Simulation summary

| Formula | Space group | Theory | Result |
|---|---|---|---|
| orthorhombic Ir1 O6 Y1 Zr1 | Pca2₁ | DFT-r2SCAN | largest local moment 0.57 μ_B; magnetic polarization J 0.00 T; energy of the lowest non-ferromagnetic order relative to the ferromagnetic state -77 meV per magnetic atom |
| AlSi6 | Imma | DFT-r2SCAN | mass density 2.31 g/cc; E_hull (compound itself excluded from the hull) 41 meV atom⁻¹; cohesive energy 4.47 eV per atom; DOS at the Fermi level 0.07 per eV per atom |